formula, space group, case, theory, remark, result
"In-Ga-Zn oxide (amorphous, 3:1:2 metal atomic ratio)", -, "In atom (bonded to 5 O at 2.05 to 2.34 Å), quenched, defect-free, sample ID 6", HSE06 on r2SCAN geometries, "such values missed their lab check, which had only other elements; a learned potential made the glass", ¹¹⁵In NMR quadrupolar coupling parameter C_Q -225 MHz
polar orthorhombic (Pca21) Hf0.5Zr0.5O2 with Lu on 6.25% of the cation sites and compensating vacancies on 1.56% of the O sites, -, "(111) film at 0% biaxial strain, one quasi-random Hf15Zr15Lu2O63 cell, single domain, axis 1 the long one and 3 along the polarization as counted from fluorite", DFT (LDA), not checked against measurements, elastic constant C11 398 GPa; elastic constant C22 394 GPa; elastic constant C33 387 GPa; elastic constant C23 137 GPa; elastic constant C13 133 GPa; elastic constant C12 167 GPa
gaseous Cp, -, name: cyclopentadienyl radical, binary-encounter-Bethe (BEB) theory on Hartree-Fock orbitals with an ωB97M-V threshold, not checked against measurements, ionization rate constant K_iz for Maxwellian electrons at T_e = 2 eV 4.1e-16 m³/s; ionization rate constant K_iz for Maxwellian electrons at T_e = 3 eV 2.7e-15 m³/s; ionization rate constant K_iz for Maxwellian electrons at T_e = 5 eV 1.5e-14 m³/s; ionization rate constant K_iz for Maxwellian electrons at T_e = 10 eV 7.5e-14 m³/s
PtAl, P213, "free-standing 0.69 nm thick (110) film, 12 atomic layers, both faces Al-terminated and cut 0.65 Å above the next Al/Pt layer, 300 K, current along [001]", DFT (r2SCAN), not checked against measurements, "Sharvin conductance per unit width 5.10 G₀/nm; Sharvin conductance per unit cross section G_Sh/A 0.573 ×10¹⁵ S/m²; ballistic conductance per unit area relative to bulk 2.84; conductivity ratio σ/σ_bulk assuming equal, constant relaxation times 2.05"
180-degree domain wall lying in (010) in ferroelectric Pca21 HfO2, -, "with the tetragonal pattern reversed and the polar layers shifted by half a cell, strained across the polar axis by 0% along a and +3% along b", r2SCAN+rVV10, not checked against measurements; the cell's two walls differ, "DW energy 390.9 mJ/m²; barrier for rigid one-step wall motion, O staying in its cation tetrahedron 362.7 mJ/m²; critical field for rigid domain-wall motion at 0 K with oxygen remaining in its cation tetrahedron 21 MV/cm"
Zr5Sn4, No. 193, r²SCAN geometry, r2SCAN + Boltzmann transport with a constant relaxation time, this method missed its lab check on Hall coefficients for a constant mean free path; so anisotropic that a polycrystal's value can lie far from the mean, "ordinary Hall coefficient R_0 at 295 K in a weak field parallel to a (negative for electron-like carriers) 0.038 ×10⁻¹⁰ m³/C; R_H (ordinary, B → 0, B ∥ c, T = 295 K, negative if electron-like) 7.32 ×10⁻¹⁰ m³/C; ordinary Hall effect (OHE) coefficient averaged over orientations at 295 K (weak field, negative for electrons) 2.46 ×10⁻¹⁰ m³/C"
gaseous ZrI2, -, name: zirconium diiodide, binary-encounter-Bethe (BEB) theory on Hartree-Fock orbitals with an ωB97M-V threshold, not checked against measurements; Hartree-Fock's electronic state may differ from DFT's, peak electron-impact total ionization cross section (TICS) 15.6 Å²; electron energy at the ionization cross section maximum 54 eV
gaseous Mo(C2H4)(CO)4, -, name: tetracarbonyl(ethylene)molybdenum, ωB97X-D3(BJ), -, zero point energy (ZPE) 2.386 eV
2H-stacked WSe2 (P63/mmc) in which vanadium substitutes for 2% of the tungsten atoms (impurity density 3.2×10²⁰ cm⁻³), -, "ordered uncharged dopants in a bulk layered crystal, r2SCAN+rVV10-optimized lattice of the undoped material, spin-orbit effects ignored", TASK on r2SCAN+rVV10 geometries, the same calculation in HSE06 missed its lab check, "hole optical effective mass along c from the rigid bands of the pristine host at equal carrier density 0.917 m_e; optical mass m*_opt normal to c (undoped host, rigid bands, same hole concentration) 0.777 m_e"
"wurtzite GaN alloyed with Sr and Ge at 12.5% and 12.5% of the cation sites, respectively", -, "unstressed, disorder represented by a single Ga36Sr6Ge6N48 quasirandom cell", r2SCAN+rVV10, -, Ga effective coordination number 3.9; mean bond length at Ga sites 1.953 angstrom; Ge effective coordination number 3.9; mean bond length at Ge sites 1.892 angstrom; Sr effective coordination number 4.1; mean bond length at Sr sites 2.382 angstrom
gaseous O2, -, name: oxygen, PBE0-D3(BJ)//ωB97X-D3(BJ), this method's mean absolute error is over its lab check's limit, adiabatic EA 0.26 eV
amorphous-phase Ga2O3, -, "13 O atoms (those within 4 Å of the defect) at an O vacancy holding one H (charge -1; as H on metal; the missing O was bonded to 3 Ga; nearest metals Ga at 1.6 Å, Ga at 1.9 Å, Ga at 2.4 Å, Ga at 3.2 Å and Ga at 3.5 Å)", DFT (r2SCAN), "not checked against measurements; a learned potential made the glass; metals trap two of the electrons, and in HSE06 such forms are almost never as stable as charge +1; without the cell's charged background, about 0.2 eV higher per unit of positive charge", mean initial-state chemical shift in O 1s binding energy with respect to the same sites in the defect-free host 0.04 eV
hydroxylated monoclinic ZrO2 (-111) surface with a bridging OH density of 4.5 nm⁻², -, "reaction O-H* + HfCl4 → O-HfCl3* + HCl, 1.33 nm² supercell", r2SCAN+rVV10, not checked against measurements, "ΔE_rxn (separated reactants → adsorbed products) -2.41 eV; overall reaction energy, separated reactants to separated products -1.85 eV; E_des of the gaseous product 0.56 eV"
bare Cu(100), -, "ordered monolayer of the phosphonic acid C6H7O3P (R-PO(OH)2 → RPO3H* + ½ H2, R = phenyl)", rev-vdW-DF2, "not checked against measurements; a small difference, which magnifies errors; at one density or more, a proton has passed between the heads, so the equation gives their average form", differential reaction energy per molecule from 4.51 to 5.26 molecules/nm² (negative = favorable) 0.0 eV
substitutional Pd on the Se site in freestanding 2H-MoSe2 monolayer, -, -, hybrid DFT (HSE06), -, lowest-energy charge state for a mid-gap Fermi level 0.00 e; highest stable charge state 0.00 e; lowest stable charge state -1 e
gas-phase reaction AlH(CH3)Br → Al(CH3) + HBr, -, -, optB88-vdW//PBE0-D3(BJ), the same calculation in ωB97M-V missed its lab check on main-group barriers; the saddle lies below the separated products, activation enthalpy at 298 K (one step) 236.9 kJ mol⁻¹
S substituting for Ni at the metastable form of the coincidence interface of Si-terminated NiSi2(111) with O-terminated α-quartz SiO2(0001), -, "one solute atom per 0.88 nm², matched at 7:4 surface cells, rotated by 19.1°, SiO2 strained by 2.4% and 2.4%", DFT (r2SCAN), "this method missed its lab check; an idealized interface, with no sites tried inside the SiO2; the partner has distorted; the clean interface may be only metastable; the fracture surfaces are metastable; the conductor would break within itself first; the bare oxygen-rich face may have a lower form", "Rice-Wang change in work of separation per solute atom, solute on the NiSi2 fracture surface (negative if embrittling) -1.68 eV; areal change in work of separation caused by the solute (negative if embrittling), solute on the NiSi2 fracture surface -0.31 J/m²"
"heavily boron-doped ZnO (P63mc, 2.78% of the zinc replaced, 1.2×10²¹ dopant atoms/cm³)", -, "non-SOC calculation, ordered array of neutral impurities, host at its undoped r2SCAN lattice constants", TASK on r2SCAN geometries, the same calculation in HSE06 missed its lab check, "calculated E_g(charged) − E_g(neutral) for the undoped host with as many extra electrons in jellium -0.068 eV; optical band gap widening (undoped host, same electron concentration, jellium background) 1.225 eV; optical effective mass of the undoped host with the same number of electrons added in a jellium background 0.458 m_e; bare free-carrier plasmon energy of the impurity-free host with the same number of added electrons in jellium 1.88 eV"
clean Ir(111) surface, -, "C atom (bonded to H and 2 C, and to 2 Ir of the surface; C-C 1.47 to 1.51 Å, C-surface Ir 2.21 to 2.54 Å) of intact adsorbed CoCp2, adsorbed at a surface density of 0.98 × 10¹⁴ per cm²", RPBE ΔSCF on r2SCAN+rVV10 geometries, "not checked against measurements; partly dissociated, with a bond stretched by over 18%", XPS chemical shift of C 1s vs. C bonded to 4 H in CH4(g) (adsorbate-free surface work function added) -1.19 eV
gas-phase reaction SbMe2F → SbMe2 + F, -, -, ωB97M-V//PBE0-D3(BJ), -, bond strength as the dissociation enthalpy at T = 298 K 457.5 kJ mol⁻¹; G(products) − G(reactants) at 298 K and 1 bar 418 kJ mol⁻¹; G(products) − G(reactants) at 500 K and 1 bar 391 kJ mol⁻¹; G(products) − G(reactants) at 700 K and 1 bar 365 kJ mol⁻¹
SiCl4 adsorption on Si(100)-2×1 with a single Br on each atom of every dimer, -, "non-dissociative adsorption, θ = 0.85 nm⁻²", CCSD(T)-corrected RPA+rSE//r2SCAN+rVV10, not checked against measurements, "adsorption energy, defined as E(adsorbate/surface) − E(surface) − E(free adsorbate) -0.31 eV"
clean Mo(110) surface, -, "MoO2Cl2 adsorbed on a full inhibitor layer of ethanol (bound by EtOH → C2H5O* + ½ H2; 5.9 per nm²), 1.54 nm² periodic slab, gas held at 10 Pa", transition-state theory on r2SCAN+rVV10, "not checked against measurements; it binds more strongly between the inhibitors; the adsorbed precursor is ionized, so this holds only at about one per cell; with estimated vibrations", "log10(equilibrium coverage) of the molecularly adsorbed species at 400 °C, as a fraction of sites and with reactions neglected -4.0"
isolated Rb⁰–Te⁰ atom pair, -, "lowest-lying state found, measured from the free-atom dissociation limit", scalar-relativistic LDA, not checked against measurements, pair interaction energy at an interatomic distance of 0.7 Å 967.1 eV; pair interaction energy at an interatomic distance of 0.8 Å 586.4 eV; pair interaction energy at an interatomic distance of 0.9 Å 367.7 eV; pair interaction energy at an interatomic distance of 1 Å 240.7 eV; pair interaction energy at an interatomic distance of 1.1 Å 162.7 eV; pair interaction energy at an interatomic distance of 1.2 Å 112.0 eV
gas-phase reaction LiEt → Li + Et, -, -, a collision-limit estimate on ωB97M-V//PBE0-D3(BJ), not checked against measurements, upper-limit estimate of log10(k_∞ / s⁻¹) at T = 200 °C -2.8; upper-limit estimate of log10(k_∞ / s⁻¹) at T = 300 °C 0.6; upper-limit estimate of log10(k_∞ / s⁻¹) at T = 400 °C 2.9